As diffusion along the Σ5 (210)[001] symmetric tilt grain boundary in fcc Cu by DFT (r2SCAN) (remark: this method missed its lab check) => energy of the substitutional As above the most stable state of As there 0.00 eV, energy of the pair of substitutional As and a vacancy on Cu sites above the most stable state of As there 0.43 eV, energy of the As interstitial or interstitialcy above the most stable state of As there 0.31 eV